Computed values

With PBE0@PBE, we obtain for a (001)-oriented film of zirconium oxide (t ≈ 8 Å, outermost O atoms replaced with Se) a calculated minimum direct band gap of 2.978 eV. With PBEsol, we obtain for the (001) surface of GeTe in P4/m (9.9 Å film) a calculated minimum direct band gap of 0.713 eV. With HSE06, we obtain for a (110)-oriented surface of aluminum orthovanadate in Cmcm, orthorhombic (4.5 Å slab) a calculated minimum direct band gap of 3.627 eV. Calculations on a (010)-oriented surface of Ga₃AlN₂As₂ in Cm, monoclinic (8.9 Å slab) with HISS+SOC yield a calculated minimum direct band gap of 1.238 eV. With HSE06, we obtain for a (112̄0)-oriented surface of Mg₂Pb₂SnS₅ in R3m, rhombohedral (5.9 Å slab) a calculated minimum direct band gap of 1.385 eV. Calculations on a (112̄0)-oriented surface of RbK₅P₂ in P3m1, trigonal (11.3 Å slab) with r²SCAN yield a calculated minimum direct band gap of 0.264 eV. Calculations on a sheet of CaSn2S5 in Pmmn (3 layers) with GW (G0W0 from PBEsol) yield a calculated minimum direct band gap of 2.700 eV. Calculations on a (010)-oriented surface of K₂SrCd₂O₄ in C2/m, monoclinic (3.7 Å slab) with HSE06 yield a calculated minimum direct band gap of 2.631 eV. Calculations on a (101̄0)-oriented film of CaAuSb (t ≈ 8 Å, outermost Au atoms replaced with Ag) with HSE06 yield a calculated minimum direct band gap of 0.508 eV. With HSE06, we obtain for a (100)-oriented surface of Ca₂B₂SiO₇ in P4̄2₁m, tetragonal (10.6 Å slab) a calculated minimum direct band gap of 6.124 eV. Calculations on a (010)-oriented surface of BaTeI in Immm, orthorhombic (9.7 Å slab) with HSE12 yield a calculated minimum direct band gap of 2.271 eV. Calculations on a (112̄0)-oriented surface of Cd₂HgSSe₂ in P3m1, trigonal (6.4 Å slab) with HISS yield a calculated minimum direct band gap of 2.409 eV.